Computed values

Ti22Ta2O49 (space group Pmm2), element: O; r2SCAN, initial state alone; average oxygen 1s XPS binding energy (initial-state estimate): 527.82 eV; maximum O 1s BE difference between sites (initial-state estimate): 0.85 eV
zeta-Nb$_2$O$_5$, element: O; r2SCAN, initial state alone; average oxygen 1s XPS binding energy (initial-state estimate): 526.68 eV; maximum O 1s BE difference between sites (initial-state estimate): 0.12 eV
MgAl$_2$O$_4$ spinel (space group Fd$\bar{3}$m, #227), element: O; r2SCAN, initial state alone; average oxygen 1s XPS binding energy (initial-state estimate): 525.58 eV; maximum O 1s BE difference between sites (initial-state estimate): 0.00 eV